Computed values

Within DFT-r2SCAN, PtAu5 in #12 (at 12 gigapascals) is found to have a longest distance from Pt to its first shell of neighbours of 2.859 Å and a change in volume of -5.833 %. ordered PbZnS1.5Te0.5 in #156 was studied in MACE-MPA-0 (machine-learned potential), where its volume equals 28.6 Å³/atom. TiNb5 in #12 was studied in SCAN, where its density of states within about 0.2 eV of the Fermi level equals 1.474 states/eV per atom. Sc3Al2GaN6 in P3m1 was studied in DFT-r2SCAN, where its lowest optical phonon at the zone centre (negative if imaginary) equals 79.10 cm⁻¹, its mean electronic relative permittivity equals 5.600, its long-wavelength refractive index (mean over directions) equals 2.366 and its birefringence (extraordinary less ordinary index) equals -0.026. Within r²SCAN+D3(BJ), ordered Na0.5Li1.5BeS2 in #8 (at 8 gigapascals) is found to have a calculated band gap of 4.70 eV. Within rVV10, ZrHfS3Te in P3m1 (+0.5% biaxial strain in the (0001) plane) is found to have a lowest optical phonon at the zone centre (negative if imaginary) of 18.21 cm⁻¹. Ta2ZrTiN4 in Cmmm was studied in DFT-PBEsol, where its shear modulus (Hill average) equals 164.1 GPa, its Young's modulus (Hill average) equals 420.4 GPa, its Poisson's ratio (Hill average) equals 0.281, its longitudinal speed of sound in a polycrystal equals 6.992 km/s, its transverse speed of sound in a polycrystal equals 3.857 km/s and its elastic Debye temperature equals 584.7 K. Within DFT-PBEsol, RuIr3 in #47 is found to have a density of states within about 0.2 eV of the Fermi level of 0.946 states/eV per atom, a shear modulus (Hill average) of 251.8 GPa, a Young's modulus (Hill average) of 619.2 GPa, a Poisson's ratio (Hill average) of 0.230, a longitudinal speed of sound in a polycrystal of 5.950 km/s and a transverse speed of sound in a polycrystal of 3.525 km/s. Within PBEsol+DMFT, AlB2-type NbB2 in P6/mmm is found to have a largest lasting moment of a d shell in the paramagnet of 0.095 μB, a largest instantaneous moment of a d shell of 1.677 μB and a mass enhancement of the quasiparticles of 1.063. ordered ZrS1.5Te0.5 in #156 (using the Pt2S3Te cell parameters) was studied in DFT-r2SCAN, where its calculated band gap equals 0.00 eV. Within PET-OMAD-S (machine-learned potential), BeZn3Se4 in #215 is found to have a mean lattice thermal conductivity at 300 K of 15.88 W/(m K) and a mean lattice thermal conductivity at 300 K with a single isotope of each element of 17.09 W/(m K). Within OFR2, Fe7Al2 in #164 is found to have a calculated band gap of 0.00 eV. HfSSe in Pnma was studied in SevenNet-l3i5 (machine-learned potential), where its energy of formation equals -1.37 eV/atom. Within BEEF-vdW, NbZn2Ga in P4/mmm is found to have an elastic constant C13 of 72.56 GPa, an elastic constant C33 of 206.6 GPa, an elastic constant C44 of 85.43 GPa, a Poisson's ratio (Hill average) of 0.235, a longitudinal speed of sound in a polycrystal of 5.349 km/s and a transverse speed of sound in a polycrystal of 3.146 km/s. LaLuFe2O6 in R32 was studied in HSE12s, where its largest spin moment on one atom equals 4.284 μB. KHSe in #160 was studied in PET-OMAD-S (machine-learned potential), where its energy of formation equals -0.69 eV/atom. When KHSe (R-3m) is measured, the formation enthalpy is -35.9 kcal/mol (298 K). Ga5AlN6 in #156 was studied in DFT-r2SCAN, where its lowest optical phonon at the zone centre (negative if imaginary) equals 79.09 cm⁻¹, its mean electronic relative permittivity equals 5.248, its long-wavelength refractive index (mean over directions) equals 2.291 and its birefringence (extraordinary less ordinary index) equals -0.005. Within r²SCAN+D3(BJ), Sn2PtS3Se3 in #156 (-1.2% uniaxial deformation along [0001]) is found to have a mean transverse strain of 0.112 %. ordered NaCd0.5Zn1.5Al0.5Ga0.5S4 in #1 was studied in DD-RSH-CAM, where its calculated smallest direct gap equals 4.308 eV. Within HLE16, Be3Cd2Zn2S7 in R3m is found to have a calculated band gap of 2.99 eV. Within DFT-r2SCAN, TaCu3 in Pm-3m (on the lattice of VCu3) is found to have a lowest optical phonon at the zone centre (negative if imaginary) of 128.7 cm⁻¹. Ca3In3S3ICl2 in Cm was studied in rVV10, where its bulk modulus equals 21 GPa. BeHgMgTe3 in Imm2 was studied in GAM, where its volume equals 32.4 Å³/atom. Within MS1, Cd2HgS2Te in P3m1 is found to have a volume of 28.8 Å³/atom. Within DFT-r2SCAN, LiScAuGa in F-43m is found to have a mean lattice thermal conductivity at 300 K of 5.855 W/(m K) and a mean lattice thermal conductivity at 300 K with a single isotope of each element of 5.928 W/(m K). Within DFT-r2SCAN, MgY3C in Pm-3m (remark: doubtful: two programs disagree under PBEsol) is found to have an electron-phonon coupling constant λ of 1.063. Within DFT-r2SCAN, InAl3P2As2 in Cm is found to have an energy of formation of -0.60 eV/atom. Within vdW-DF-cx+U, LiFeHf2O6 in #146 (remark: doubtful) is found to have a hole mass (harmonic mean over directions) of 2.091 m_e. PtS2Cl2 in #12 (+2.4% strain along the [010] axis, no transverse cell relaxation) was studied in vdW-DF-cx, where its lowest optical phonon at the zone centre (negative if imaginary) equals 102.0 cm⁻¹. Within DFT-PBEsol, rutile SnO2 in P42/mnm (+3.6% biaxial strain in the (110) plane) is found to have an energy relative to the unstrained cell of 44.92 meV/atom and a mean in-plane stress, positive in tension of 15.15 GPa. ordered LuTa0.5Nb0.5Se4 in #3 was studied in DFT-PBEsol (remark: doubtful: the gap is so narrow that the bands may be inverted), where its mean electron mass equals 1.25 m_e. Within DFT (LDA), V5Ge in #65 (at 15 gigapascals) is found to have a volume of 11.9 Å³/atom.